Crystal	Symmetry	Case	Method	Remark	Result	expt.
BaLaAl2Ge2 (barium lanthanum aluminum germanide)	P-3m1, #164	-	AM05	-	average DOS within approximately ±0.2 eV of the Fermi level 0.440 states/eV per atom	-
Ga1 In5 S3 Se3	P3m1, #156	+1.5% equibiaxial strain in (0001)	rVV10	without LO-TO splitting	highest Γ-point phonon frequency 257 cm⁻¹	-
intermetallic ScRuZn2	I4/mmm, #139	-	optB88-vdW	-	heat of formation -0.44 eV atom⁻¹	-
intermetallic Pd2CuSn4	R-3m, #166	at 4 gigapascals	DFT (PBEsol)	-	average volume per atom 19.7 A^3/atom	-
SrAg2SnSi (strontium silver tin silicide)	I4mm, #107	-	DFT-LDA	-	heat of formation -0.38 eV atom⁻¹	-
Ca1 Hf1 O6 Pb1 Zr1	Cm, #8	-	SevenNet-l3i5 (machine-learned potential)	-	average volume per atom 13.9 A^3/atom	-
S1 Sb1 Sc1 Se1 Te1	Cm, #8	-	rVV10	-	average volume per atom 27.7 A^3/atom	-
Cd1 Mg3 S2 Te2	Cmm2, #35	-	DFT (PBEsol)	-	total (electronic + ionic) dielectric constant 8.5	-
InGa3As2Sb2	Amm2	at 2 GPa	r2SCAN meta-GGA	-	first-shell Ga bond distance (max.) 2.616 Å; volume change -3.199 %	-
C40 VSi2	P6422, #181	-	rSCAN	doubtful: it includes the strain energy of another functional's geometry	heat of formation -0.45 eV atom⁻¹	formation enthalpy -125.52 kJ/mol (298 K)
Ca2FeCo3Si4 (calcium iron cobalt silicide)	C222, #21	-	PBEsol+SOC	doubtful: it includes the strain energy of another functional's geometry	ΔE_mix vs. I4/mmm CaFe2Si2 and I4/mmm CaCo2Si2 -19.55 meV atom⁻¹	-
In2Al2PSb3	R3m	-	DFT-LDA	doubtful: it includes the strain energy of another functional's geometry	heat of formation -0.12 eV atom⁻¹	-